{"formula": "W₂Re₂O₁₃", "sg": "C2", "xc": "r²SCAN+U+rVV10", "bulk modulus [GPa]": 30}
{"formula": "Zr5O4", "sg": "I4/m", "xc": "r2SCAN", "density [g/cm³]": 7.23, "energy above competing phases [meV/atom]": 235, "cohesive energy [eV/atom]": 6.79, "states at Fermi level [per eV per atom]": 0.40}
{"formula": "VNiSi", "sg": "Pnma", "xc": "r2SCAN", "largest atomic moment [μB]": 1.33, "magnetisation [T]": 0.00, "size of the spin polarisation at Fermi level [%]": 0.00, "lead of parallel spins over the best other order [meV per magnetic atom]": -40}
{"formula": "NiAs-type PtSn", "sg": "P6₃/mmc", "case": "(101̄0) slab, sites: 2", "xc": "the study of adsorption in the RPA (on RPBE's orbitals and structures)", "energy of H on one atom less that at its best other site, in the RPA [eV]": 0.32, "energy of CO on one atom less that at its best other site, in the RPA [eV]": -0.08}